Simulation summary

Compound  Symmetry  Method  low-frequency dielectric constant  lab value
zircon-type TbCrO4  -  DFT-HSE06  13.3  -
MgB2O4  Pbcn, orthorhombic  r²SCAN+rVV10  6.6  -
Na4TiO4  P-1  DFT-HSE06  6.5  -
Ba6HfO8  Fm-3m, cubic  PBE0  23.5  -
Cu2SiSe3  P31, trigonal  r²SCAN+D4  12.0  -
In3GaTi2O10  P21, monoclinic  r²SCAN+U  30.4  -
Sm3GaO6  Cmc21, orthorhombic  DFT-HSE06  14.0  -
Cu2ZnSiSe3S  Cm, monoclinic  r²SCANh  9.4  -
sulvanite-type Cu3NbTe4  -  r²SCAN+rVV10  9.8  -
Li2Zr12O25  P1, triclinic  DFT-HSE06  13.0  -
Pb3TiO5  P21, monoclinic  r²SCANh  18.7  -
InAl3As4  P-43m, cubic  HSEsol  10.9  -
tetragonal BaO2  -  r²SCAN0  12.8  static permittivity = 10.7 (298 K, at 2 MHz)
orthorhombic Bi2SiO5  Cmc21, orthorhombic  PBE0  34.3  static permittivity = 30 (orthorhombic)
monoclinic DyNbO4  -  r²SCAN0  18.3  static permittivity = 17.8 (ceramic, microwave frequency (GHz))
CaSnO3  Pnma, orthorhombic  r²SCANh  15.6  static permittivity = 14 (ceramic)
SrNb6O16  Cm, monoclinic  r²SCANh  39.0  -
Ga3SiCN3  Pm, monoclinic  r²SCAN+rVV10  10.0  -
Ca2SnO4  Pbam  DFT-HSE06  11.9  -
Dy2MgTiO6  P21/c, monoclinic  PBE0  23.2  static permittivity = 23 (ceramic, at 10 GHz)
Na2HgI4  I-42m, tetragonal  r²SCAN+rVV10  7.4  -
Ti2SnO6  P-31m  r²SCAN+rVV10  41.4  -
Al2GeTe  I-42d, tetragonal  DFT-HSE06  12.2  -
LuVO3  Pnma, orthorhombic  r²SCAN+U, with HSE06's ε∞  17.3  -
rutile-type ZnF2  -  r²SCAN0  7.1  -
MoO(PO4)  P4/n  r²SCAN+U+rVV10, with HSE06's ε∞  8.3  -
B-Nb2O5  C2/c  DFT-HSE06  34.4  Nb2O5 (amorphous): static permittivity = 40
In4GeSe4  Pa-3, cubic  r²SCAN+rVV10  13.4  -
cubic ZrOS  -  r²SCANh  16.3  -
beta-Li2SnO3  -  r²SCANh  18.9  -
FeTiO3  Cc  r²SCAN+U, with HSE06's ε∞  25.2  -
PbNi2V2O8  I41cd, tetragonal  r²SCAN, with HSE06's ε∞  14.5  -